Computed values

r2SCAN meta-GGA run on Ag6ZnF12 (R-3) finished: ρλ along the worst axis = 113 ×10⁻¹⁶ Ω m², spin polarization of the current = -100 %